Computed values

Compound	Symmetry	Theory	Wavelength at the reflectance minimum [nm]	Reflectivity at the dip wavelength [%]
Cs₂Hg₂SnCl₄	I4/mmm	r²SCAN+rVV10	520	13